- Al₄Pt₃TiY₂ (space group P4̄m2, No. 115), neutral antisite Ti on the Al sublattice (TiAl) (site 1 of 3), supercell of 30 atoms: PBEsol density of states within about 0.4 eV of the Fermi level 0.713 states/eV per atom
- TiSn2Pt2Se10 (space group P3m1), Nb substituting for Pt (site 1 of 2), 1 in 6: r2SCAN (remark: doubtful: it includes the strain energy of another functional's geometry) substitution energy -0.72 eV
- BaPdO3 (space group C2/m), (010) surface, 5.6 Å film: MACE-MPA-0+D3(BJ) (machine-learned potential) surface energy 0.91 J/m2
- CsFeCl4 (space group Pnma), neutral Li interstitial, 24-atom cell, from the pure elements: PET-OMat-S (machine-learned potential) formation energy -2.39 eV
- Al₂SiO₅ (space group Pnnm, No. 58), H substituting for O (HO) (site 4 of 4), substitution level 1/20: r2SCAN substitution energy 7.59 eV
- BiSnLa₆ (space group P4/mmm, No. 123), neutral antisite Bi on the La sublattice (BiLa) (next to 2 Bi, 8 La and 2 Sn), supercell of 32 atoms: HSE06 density of states within about 0.4 eV of the Fermi level 0.957 states/eV per atom
- SbAlTe₃(010) (space group P2₁/m, No. 11), slab thickness = 4.0 Å: PBEsol surface energy 0.18 J/m2
- Cu₅Pt₅Y₂ (space group Pmmm, No. 47), neutral H interstitial defect (Hᵢ), 24-atom cell, chemical potentials of the pure elements: optB88-vdW (remark: doubtful: it includes the strain energy of another functional's geometry) formation energy 0.37 eV
- Bi₂NiCoZr₂ (space group P4̄m2, No. 115): HSE06 (remark: doubtful) energy of mixing from ZrNiBi and ZrCoBi in the F-43m structure -1.751 meV/atom
- AlZnZr₂ (space group I4/mmm, No. 139): PBEsol bulk modulus 110 GPa
- Sn₂Eu₂O₇ (space group Fd3̄m, No. 227): HSE06 largest spin moment on one atom 5.969 μB
- GaIn₂PAs₂ (space group P1, No. 1), S substituting for P (SP), substitution level 1/6: r2SCAN lattice constant a 5.907 Å, lattice constant b 7.226 Å, lattice constant c 8.370 Å, mean distance from the doped site to its 4 nearest neighbours 2.612 Å, change in volume per atom 1.029 %